First-principles data

According to r2SCAN meta-GGA, SiO2 in I-42d has a calculated bandgap energy of 6.55 eV. Measurements on SiO2 (hexagonal, P3121) find a band gap of 8.9 eV (direct).
At the r2SCAN meta-GGA level, cubic Mg4Pd7Sb4 in P-43m, no. 215 shows a calculated bandgap energy of 0.00 eV.
At the r2SCAN+rVV10 level, Ni3InP5 in Pmn21 shows a calculated bandgap energy of 0.00 eV.
At the HSE06 hybrid DFT level, trigonal copper indium selenide in P3m1, no. 156 shows a calculated bandgap energy of 0.62 eV. Experiment gives CuInSe2 (chalcopyrite, I-42d) a band gap of 1.02 eV (300 K).
According to HSE06 hybrid DFT, MgGaZrN3 in R3m has a calculated bandgap energy of 2.61 eV.
At the DD-r2SCANH with spin-orbit coupling level, La4SbO4I in P-1 shows a calculated bandgap energy of 2.36 eV.
At the r2SCAN+rVV10 level, monoclinic MgZrAs2Se6 in C2/m, no. 12 shows a calculated bandgap energy of 1.01 eV.
At the HSE06 hybrid DFT level, trigonal Be15Al4O21 in P31m, no. 157 shows a calculated bandgap energy of 8.81 eV.
According to r2SCAN+rVV10, monoclinic Ni2Sb2Se5 in C2/m, no. 12 (remark: without spin-orbit coupling) has a calculated bandgap energy of 0.05 eV.
According to DFT (PBEsol), monoclinic Lu2VMnC3 in Cm, no. 8 has a calculated bandgap energy of 0.00 eV.
At the r2SCAN meta-GGA level, orthorhombic strontium dichloride in Pnnm, no. 58 shows a calculated bandgap energy of 6.06 eV. Experimentally, SrCl2 (Fm-3m) has a band gap of 7.5 eV.
According to HSE06 hybrid DFT, triclinic Bi2S6O21 in P-1, no. 2 has a calculated bandgap energy of 6.02 eV.
According to r2SCAN meta-GGA, tetragonal Sc3Si2 in P4/mbm, no. 127 has a calculated bandgap energy of 0.00 eV.
At the HSE06 hybrid DFT level, monoclinic ordered Rb3AsTe0.5Se1.5S2 in P2_1/m, no. 11 shows a calculated bandgap energy of 2.56 eV.
According to HSE06 hybrid DFT, spinel nickel orthogermanate has a calculated bandgap energy of 3.88 eV.
At the HSE06 hybrid DFT level, tetragonal scheelite bismuth vanadium tetraoxide shows a calculated bandgap energy of 3.29 eV.
At the HSE06 hybrid DFT level, HgBeTe2 in Pna21 shows a calculated bandgap energy of 1.89 eV.
According to HSE06 hybrid DFT, monoclinic MnAl2VS5 in Pm, no. 6 has a calculated bandgap energy of 1.68 eV.
At the r2SCAN meta-GGA level, rhombohedral CaBe4SiP2 in R-3m, no. 166 shows a calculated bandgap energy of 0.00 eV.
At the HSE06+D3 level, monoclinic C4H2O2N4Se9 in C2, no. 5 shows a calculated bandgap energy of 2.43 eV.
According to HSE06 hybrid DFT, cubic Na2WS4 in Fd-3m, no. 227 has a calculated bandgap energy of 2.62 eV.
At the r2SCAN meta-GGA level, Ti4VN4 in I4/m shows a calculated bandgap energy of 0.00 eV.
At the HSE06 hybrid DFT level, triclinic YZr4O9 in P1, no. 1 shows a calculated bandgap energy of 0.96 eV.
At the HSE06 hybrid DFT level, monoclinic Sr2Bi3RuO12 in C2, no. 5 shows a calculated bandgap energy of 2.27 eV.
At the r2SCAN+U level, tetragonal CuPtO2 in I4_122, no. 98 shows a calculated bandgap energy of 1.03 eV.
At the HSE06 hybrid DFT level, hexagonal boron nitride in P6_3mc, no. 186 shows a calculated bandgap energy of 6.16 eV. In the lab, BN (hexagonal, P63/mmc) shows a band gap of 6.0 eV.
At the HSE06 hybrid DFT level, orthorhombic Al2ZrO5 in Cmcm, no. 63 shows a calculated bandgap energy of 3.45 eV.
According to HSE06 hybrid DFT, Cs2NiAs2 in Cmcm has a calculated bandgap energy of 0.00 eV.
According to HSE06 hybrid DFT, Na3LaOs2Si2O12 in C2 has a calculated bandgap energy of 2.36 eV.
At the r2SCAN+rVV10 level, trigonal Sn2O4Se in P-3m1, no. 164 shows a calculated bandgap energy of 0.00 eV.
According to HSE06 hybrid DFT, trigonal Mg8Fe2O11 in P-3m1, no. 164 has a calculated bandgap energy of 2.90 eV.
At the r2SCAN meta-GGA level, hexagonal VMoN2 in P6_3/mmc, no. 194 (no spin) shows a calculated bandgap energy of 0.00 eV.